Computed values

ordered HgSe0.2Te0.8 (I-4) / r²SCAN / calculated density: 7.705 g/cm3 / average nearest-neighbor distance ⟨dNN⟩: 2.770 Å / a: 10.27 Å / c-axis length: 6.505 Å / mean nearest-neighbour (NN) distance of mercury for a coordination number of 4: 2.816 Å
InSnSb (R3m), substitutional Pt impurity at the In site (Pt(In)) (site 1 of 2), 1 out of 8 / GGA-PBEsol / substitutional energy: -0.31 eV
Hf3Te (I-4), (110) slab, thickness t = 7.9 Å / r2SCAN+SOC / average DOS within approximately ±0.2 eV of the Fermi level: 0.779 states/eV per atom
Ru3Al2B2 (Cmmm), (100) slab, thickness t = 6.0 Å / r²SCAN / vacuum work function: 4.10 eV